Crystal & Symmetry & Case & Functional & Remark & Result \\
\hline
HfZrO₄ & Pc & C–H defect pair (C_O–Hᵢ), at an O site coordinated by 1 Hf and 2 Zr (mean distance 2.11 Å), magnetic moment 0 μB in charge state +1 and 1 μB in charge state 0 & DD-r2SCAN & a lower electronic state was found; one charge is never the lowest (negative U); the host also self-traps holes; such values missed their lab check & vertical emission energy for radiative hole capture at charge state 0 0.91 eV \\
β-Ga₂O₃ & C2/m & substitutional Os impurity at the Ga site (OsGa), on Ga bonded to 6 O at 2.00 Å on average, magnetization 2 μB per cell at charge +1 and 1 μB per cell at charge 0 & DD-r2SCAN & such values missed their lab check & vertical emission energy for radiative electron capture at charge state +1 0.62 eV; vertical absorption energy for exciting an electron from the defect at charge 0 to the conduction band 2.35 eV \\
monoclinic HfO2 & P21/c & Mg on Hf's site next to Ti on Hf's site, net spin 0 μB at charge 0 and 1 μB at charge -1, in a metastable form at charge 0 & HSE06 & may be a broken-symmetry spin state; one charge is never the lowest (negative U); such energies were too low in their lab check & vertical emission energy for radiative electron capture at charge state 0 4.08 eV \\
4H-SiC & - & substitutional Y impurity at the Si site (YSi), Si(k) site, total magnetization 1 μ_B (q = 0) and 0 μ_B (q = -1) & HISS & such values missed their lab check & vertical emission energy for radiative electron capture at charge state 0 2.09 eV; vertical absorption energy for exciting an electron from the defect at charge -1 to the conduction band 3.15 eV; vertical emission energy for radiative hole capture at charge state -1 0.53 eV; vertical photoionization energy for hole emission from charge state 0 1.59 eV \\
c-Si & - & Sn–Ni defect pair (Sn_Si–Niᵢ), overall spin moment 1 μB when the defect charge is +1, 0 μB when it is 0 & HSE06 & the pair isn't bound at some charges; such energies were too low in their lab check & vertical emission energy for radiative electron capture at charge state +1 0.88 eV; vertical absorption energy for exciting an electron from the defect at charge 0 to the conduction band 1.07 eV; vertical emission energy for radiative hole capture at charge state 0 0.07 eV; vertical photoionization energy for hole emission from charge state +1 0.26 eV \\
wurtzite AlN & P63mc & Sc on Al's site next to a vacancy of Al, net spin 2 μB at charge +1 and 3 μB at charge 0, in a metastable form at charge 0 & r2SCAN & the spin is unsure; may be a broken-symmetry spin state; the pair isn't bound at some charges; such energies were too low in their lab check & vertical emission energy for radiative electron capture at charge state +1 4.21 eV; vertical photoionization energy for hole emission from charge state +1 0.69 eV \\
alpha-Al₂O₃ & - & substitutional C impurity at the O site (CO), overall spin moment 1 μB when the defect charge is +1, 2 μB when it is 0 & r2SCAN & one charge is never the lowest (negative U); a lower electronic state was found; such energies were too low in their lab check & vertical emission energy for radiative electron capture at charge state +1 0.51 eV; vertical absorption energy for exciting an electron from the defect at charge 0 to the conduction band 6.77 eV; vertical emission energy for radiative hole capture at charge state 0 0.38 eV; vertical photoionization energy for hole emission from charge state +1 6.65 eV \\
monoclinic ZrO₂ & P2₁/c & substitutional As impurity at the O site (AsO), on O bonded to 3 Zr at 2.09 Å on average, magnetization 1 μB per cell at charge 0 and 0 μB per cell at charge -1 & HSE06 & it has rearranged away from the named sites; one charge is never the lowest (negative U); the host also self-traps holes; such energies were too low in their lab check & vertical emission energy for radiative hole capture at charge state -1 2.50 eV; vertical photoionization energy for hole emission from charge state 0 4.30 eV \\